{"formula": "AgIn4Zr5 (101) surface", "sg": "P4/mmm, tetragonal", "case": "slab thickness = 9.2 Å", "xc": "DFT-r2SCAN", "mean distance to the nearest neighbour [Å]": 2.995, "distance between the film's outermost nuclei [Å]": 8.350, "shortest distance between two atoms [Å]": 2.839}
{"formula": "As4Ga4HgS (11-20) surface", "sg": "R3m, rhombohedral", "case": "slab thickness = 8.0 Å", "xc": "AM05", "ionization energy [eV]": 5.13}
{"formula": "Au8Hf2Zn (010) surface", "sg": "Immm, orthorhombic", "case": "slab thickness = 9.8 Å", "xc": "DFT-PBEsol", "work function [eV]": 4.92}
{"formula": "Cd5S4Se", "sg": "R-3m, rhombohedral", "xc": "TM", "remark": "doubtful: it includes the strain energy of another functional's geometry", "formation energy [eV per atom]": -0.59}
{"formula": "Cu2LaY (110) surface", "sg": "Fm-3m, cubic", "case": "slab thickness = 12.4 Å", "xc": "MS-B86bl", "remark": "doubtful: it includes the strain energy of another functional's geometry", "surface energy [J/m²]": 0.91}
{"formula": "C3Hf2Mo2", "sg": "P-1, triclinic", "case": "neutral Hf self-interstitial, simulation box of 35 atoms", "xc": "rev-vdW-DF2", "density of states within about 0.4 eV of the Fermi level [states/eV per atom]": 0.393}
{"formula": "CaLaN4", "sg": "C2, monoclinic", "case": "neutral N vacancy (site 1 of 2), vs. pure elements, 24 atoms/cell", "xc": "r²SCAN+SOC", "remark": "doubtful: it includes the strain energy of another functional's geometry", "formation energy [eV]": 0.09}
{"formula": "A15 Cr", "xc": "OFR2", "density of states within about 0.4 eV of the Fermi level [states/eV per atom]": 0.764}
{"formula": "HRhS2", "sg": "Pmn21, orthorhombic", "case": "nanosheet, 1L nanosheet", "xc": "DFT (LDA)", "remark": "doubtful", "hole mass (harmonic mean over directions) [m_e]": 0.472}
{"formula": "GaInMgO4", "sg": "R3m, rhombohedral", "case": "neutral In-on-Ga antisite defect, simulation box of 28 atoms", "xc": "PBE0@PBE", "calculated widest gap near the Fermi level [eV]": 4.255, "calculated gap between filled and empty levels [eV]": 4.255}
{"formula": "trigonal BaSi2", "sg": "P-3m1, trigonal", "xc": "DFT-PBEsol", "density of states within about 0.4 eV of the Fermi level [states/eV per atom]": 0.370}
{"formula": "Ag2Al2STe3", "sg": "C2", "xc": "DFT-PBEsol", "bulk modulus [GPa]": 54}
{"formula": "Nb3Si2", "sg": "P4/mbm, tetragonal", "case": "Pb dopant on a Nb site (6-fold site), on 1 of 18 sublattice sites", "xc": "DFT-HSE06", "remark": "doubtful: it includes the strain energy of another functional's geometry", "substitution energy [eV]": 5.01}
{"formula": "GeSe2", "sg": "I-42d, tetragonal", "case": "Pd dopant on a Ge site, on 1 of 16 sublattice sites", "xc": "PET-OMat-S (machine-learned potential)", "substitution energy [eV]": 1.71}
{"formula": "Mg4NiO5", "sg": "C2/m, monoclinic", "xc": "DFT-PBEsol", "elastic Debye temperature [K]": 825.7}
{"formula": "LaSbO4", "sg": "C2/c", "xc": "TM", "electron effective mass [electron masses]": 0.42}